Simulation summary

Within harmonic transition-state theory on r²SCAN+rVV10//rev-vdW-DF2, CHCHCHC* → CCHCHC* + H* on N/Ti-terminated TiN(100) (remark: the same calculation in rev-vdW-DF2 missed its lab check on barriers) is found to have a log10 of the forward rate constant in s⁻¹ (200 °C) of -2.0, a log10 of the forward rate constant in s⁻¹ (300 °C) of 0.5, a log10 of the forward rate constant in s⁻¹ (400 °C) of 2.3 and a log10 of the backward rate constant in s⁻¹ (300 °C, per site at unit coverages) of 9.1.
H2SO4-promoted Si–N hydrolysis of the silicon nitride model cluster Si(NH2)2F-NHSiH3 in water (3 further explicit waters, etchant at 1 mol/L, its parts already together, associative path) was studied in ωB97M-V/SMD//B3LYP-D4 (remark: this method missed its lab check; the change with temperature is unreliable; probably overstates the barrier, as another protonated group would leave first; ωB97M-V's Si-N barriers are far below those from measured etch rates), where its Gibbs energy barrier at 80 °C (largest rise from the reactants or any minimum reached first) equals 76.6 kJ/mol, its log10 of the Eyring rate per bond in s⁻¹ (80 °C, 1 mol/L of preassociated etchant) equals 1.5, its Gibbs energy barrier at 160 °C (largest rise from the reactants or any minimum reached first) equals 77.2 kJ/mol and its log10 of the Eyring rate per bond in s⁻¹ (160 °C, 1 mol/L of preassociated etchant) equals 3.7.